## BiBO3 (No. 14), missing Bi atom
r2SCAN with HSE06 band edges results
ZPL position for electron capture by a center of charge -2: 3.10 eV
Franck–Condon relaxation energy on electron trapping by the -2 charge state: 1.47 eV
average vibrational quantum for electron capture by a centre of charge -2: 77 meV
classical barrier height E_b for radiationless electron capture at defect charge -2: 0.45 eV
luminescence band maximum for radiative capture of an electron by the defect with charge -2: 1.63 eV
emission linewidth at room temperature for electron capture by the -2 charge state: 0.83 eV

## Si2(CN2)N2 (No. 41), Li in an interstitial position, in equilibrium with the competing phases the host would decompose into
r2SCAN with HSE06 band edges results
remark: further charges may be stable
formation energy at the VBM for charge state +1: -1.88 eV

## quartz (SiO2) (No. 154), complex formed by O-site S and H in an interstitial position
HSE06 results
remark: shallow levels aren't counted
minimum stable charge: -1 e

## gamma-TeO2 (No. 19), (001) slab, O termination above Te, from the bulk band edges
r²SCAN results
ionization energy: 7.3 eV

## K2ThSeS2 (C2/m), F on Se's site
r2SCAN+rVV10 with HSE06 band edges results
remark: further charges may be stable
number of unpaired electrons per defect of charge +1: 0.00
number of unpaired electrons per defect of charge 0: 1

## silver zinc gallium oxide (AgZn2GaO4) (No. 121), Zn antisite on the Ag site, in equilibrium with the competing phases the host would decompose into
r2SCAN with HSE06 band edges results
remark: further charges may be stable
formation energy at the VBM for charge state +1: -1.28 eV
formation energy at the VBM for charge state 0: 0.34 eV

## Ca2Al2Hf2O9 (Pbcn), Ca vacancy
DD-RSH-CAM results
charge-state transition level (2-/-) referenced to the VBM: 2.80 eV
charge-state transition level (2-/-) under the CBM: 5.70 eV

## rutile GeO2 (No. 136), oxygen divacancy
HSE06 results
metastable charge-state transition level (2+/3+) referenced to the VBM: 0.64 eV
metastable charge-state transition level (2+/3+) under the CBM: 3.09 eV

## Sr2Ge3O8 (No. 12), O-site N, on the 4i (0.09, 0, 0.4) site
r2SCAN with HSE06 band edges results
number of unpaired electrons per defect of charge +1: 0.00
number of unpaired electrons per defect of charge 0: 1
number of unpaired electrons per defect of charge -1: 0.00

## Ca0.5Y0.5Mn2Ge2 (No. 139), disordered solid solution
r²SCAN results
average volume per atom: 18 Å³ per atom

## Li2Pt(IO3)6 (No. 143), O-site C, Wyckoff position 3d (0.53, 0.39, 0.32)
r2SCAN with HSE06 band edges results
charge-state transition level (0/2+) referenced to the VBM: 1.60 eV
charge-state transition level (0/2+) under the CBM: 1.94 eV
charge-state transition level (-/0) referenced to the VBM: 2.92 eV
charge-state transition level (-/0) under the CBM: 0.61 eV
charge-state transition level (2-/-) referenced to the VBM: 3.21 eV
charge-state transition level (2-/-) under the CBM: 0.33 eV

## Cs2PtCl4 (P4/mmm), (110) surface, ending in half a plane of Cs over Cl, from the bulk band edges
r2SCAN+rVV10 results
conduction band minimum below the vacuum level: 2.1 eV

## ordered Sn0.5Ge0.5O2 (No. 109), O-site N, crystallographic site 8b, atomic coordinates (0, 0.19, 0.73)
r2SCAN with HSE06 band edges results
emission bandwidth at room temperature for hole capture by a center of charge -1: 0.65 eV

## potassium neodymium copper sulfide (KNd2CuS4) (No. 63), (130) slab, a half-occupied layer of Cu termination above K
r²SCAN results
remark: 4f levels left out
tensile surface stress τ averaged over in-plane directions: 0.7 N/m

## Sr2NdSbO6 (P21/c), (001) surface, ending in 2 O over NdSb and, on the other side, ending in O over 2 Sr
r²SCAN results
average surface formation energy: 1.13 J/m²
energy of occupied surface states above the valence band maximum: 0.46 eV
energy separation of unfilled surface states below the conduction-band bottom: 1.03 eV
average isotropic surface stress (positive = tensile): 0.9 N/m

## palladium platinum selenide (Pd3PtSe8) (No. 166)
r2SCAN+rVV10 results
nearest-neighbour bond length d(Pt–Se): 2.50 Å
nearest-neighbour bond length d(Pd–Se): 2.51 Å

## Mg4Pt3Au intermetallic (No. 123), (001) slab, a half-occupied layer of Au termination above Mg
r²SCAN results
γ_surf: 1.2 J/m²

## magnesium oxide (MgO), complex formed by Mg-site Li and O-site N
r²SCAN results
binding energy E_b (energy released on pairing) for Li_Mg (q = -1) + N_O (q = +1) → (Li_Mg–N_O) (q = 0): 0.75 eV
binding energy E_b (energy released on pairing) for Li_Mg (q = -1) + N_O (q = 0) → (Li_Mg–N_O) (q = -1): 0.14 eV
binding energy E_b (energy released on pairing) for Li_Mg (q = -1) + N_O (q = -1) → (Li_Mg–N_O) (q = -2): -0.79 eV

## lithium thallium titanium sulfide (Li3TlTiS4) (No. 215), H in an interstitial position
r2SCAN+rVV10 with HSE06 band edges results
charge-state transition level (-/+) referenced to the VBM: 2.33 eV
charge-state transition level (-/+) under the CBM: 1.27 eV

## antiperovskite Sr3BiN, missing Bi atom
r2SCAN+rVV10 with HSE06 band edges results
remark: further charges may be stable
ZPL position for electron capture by a center of charge +2: 0.74 eV
Franck–Condon relaxation energy on electron trapping by the +2 charge state: 0.29 eV
average vibrational quantum for electron capture by a centre of charge +2: 29 meV
lower bound on the Huang–Rhys factor S for electron capture in charge state +2: 10.1
classical barrier height E_b for radiationless electron capture at defect charge +2: 0.18 eV
luminescence band maximum for radiative capture of an electron by the defect with charge +2: 0.45 eV

## SrSi2B2O8 (No. 62)
r²SCAN results
nearest-neighbour bond length d(B–O): 1.45 Å
nearest-neighbour bond length d(Si–O): 1.62 Å
nearest-neighbour bond length d(Sr–O): 2.51 Å

## hexagonal La2O3 (No. 164), complex formed by La-site Hf and a missing La atom
HSE06 results
remark: Hf_La–v_La(-4) may not be converged
binding energy E_b (energy released on pairing) for Hf_La (q = -1) + v_La (q = -3) → (Hf_La–v_La) (q = -4): 0.18 eV

## anatase TiO2 (I41/amd), interstitial K
DD-RSH-CAM results
emission bandwidth at room temperature for hole capture by a center of charge 0: 0.73 eV

## Bi6GeSe10 (No. 166), (0001) slab, Se termination above Bi, Se, Bi, Se, Se, Bi, Se and Ge, from the bulk band edges
HSE06 results
conduction band minimum below the vacuum level: 5.0 eV

## theta-Al2O3, complex formed by Al-site Hf and Al-site Hf
PBE0 results
remark: the host may rearrange around Hf_Al–Hf_Al(-1)
charge-state transition level (-/0) referenced to the VBM: 6.24 eV

## calcium platinum silicide (CaPtSi3) (No. 107)
r²SCAN results
nearest-neighbour bond length d(Pt–Si): 2.38 Å
nearest-neighbour bond length d(Ca–Si): 3.15 Å

## yttrium bismuth oxide (Y3BiO7) (No. 2), O-site N, on the 2i (0.3, 0.07, 0.51) site
HSE06 results
remark: further charges may be stable
charge-state transition level (2+/3+) referenced to the VBM: 1.17 eV
charge-state transition level (2+/3+) under the CBM: 1.88 eV
charge-state transition level (+/2+) referenced to the VBM: 1.41 eV
charge-state transition level (+/2+) under the CBM: 1.64 eV
charge-state transition level (0/+) referenced to the VBM: 2.00 eV
charge-state transition level (0/+) under the CBM: 1.05 eV

## MgS (F-43m), interstitial S
HSE06 results
charge-state transition level (0/2+) referenced to the VBM: 0.90 eV
charge-state transition level (0/2+) under the CBM: 3.63 eV
charge-state transition level (2-/0) referenced to the VBM: 3.89 eV
charge-state transition level (2-/0) under the CBM: 0.64 eV

## sodium palladium oxide (Na2PdO3) (No. 12), (10-1) slab, O termination above Na2PdO, from the bulk band edges
HSE06 results
ionization energy: 5.8 eV

## TiCu3 intermetallic (No. 59), (010) slab, TiCu termination above 2 Cu
r²SCAN results
E_vac − E_F: 3.4 eV

## cobalt nickel silicide (CoNi3Si4) (No. 11), (012) slab, 4 Si termination above CoNi3
r²SCAN results
E_vac − E_F: 4.6 eV

## bixbyite Dy2O3, Al in an interstitial position
DD-RSH-CAM results
emission bandwidth at room temperature for hole capture by a center of charge +2: 0.66 eV